Simulation summary

Calculations on a Zr_Ta center (3-fold site) in N3NbTa2 (space group #174) (1 in 12) with LAK yield a DOS within ~0.4 eV of EF of 0.083 states/eV per atom. Calculations on a neutral Ti vacancy in ZrTiN2 (space group P4/mmm) (32-atom cell) with PBE yield a DOS within ~0.4 eV of EF of 0.416 states/eV per atom. Calculations on MoNbSi6W (space group #44) with LAK yield a DOS within ~0.4 eV of EF of 0.218 states/eV per atom. Calculations on an Y_Nb⁰ center in Mo4NbY (space group #216) (24-atom cell) with PBEsol yield a DOS within ~0.4 eV of EF of 0.722 states/eV per atom. With r2SCAN, we obtain for ordered Sn0.375Si0.125Ge0.5 (space group #215) a DOS within ~0.4 eV of EF of 0.039 states/eV per atom. With r2SCAN, we obtain for a Va_V⁰ center in cubic SiV3 (32-atom cell) (remark: doubtful) a DOS within ~0.4 eV of EF of 0.987 states/eV per atom. With r2SCAN, we obtain for Pt4Bi7Sb (space group R3) a DOS within ~0.4 eV of EF of 0.309 states/eV per atom and an E_mix (ref. PtBi2 and PtSb2, both Pa-3) of 5.411 meV/atom. Calculations on a neutral Si vacancy (next to 3 Si and 1 Sn) in SnSi3 (space group R-3m) (32-atom cell) with r2SCAN (remark: doubtful: a label or description may not fit the structure that was computed) yield a DOS within ~0.4 eV of EF of 0.143 states/eV per atom. Calculations on a Sn_Pb⁰ center in ordered Sn0.5Si0.5Ge2Pb (space group #38) (32-atom cell) with LDA yield a DOS within ~0.4 eV of EF of 0.150 states/eV per atom. With PBEsol, we obtain for a Co_Pd center in face-centered cubic Pd (1 in 27) (remark: doubtful: the average over energy may be far from the value at the Fermi level itself, and can even change the other way) a DOS within ~0.4 eV of EF of 1.510 states/eV per atom and a near-EF spin polarization of -19.42 %. With r2SCAN, we obtain for CrN3Ti2 (space group #164) a DOS within ~0.4 eV of EF of 0.384 states/eV per atom, a near-EF spin polarization of -3.69 % and a maximum site-projected spin moment of 2.483 μB. Calculations on In substituting for Sn (site 2 of 2) in Ge2Sn (space group P3m1) (1 in 8) with AM05 yield a DOS within ~0.4 eV of EF of 0.139 states/eV per atom.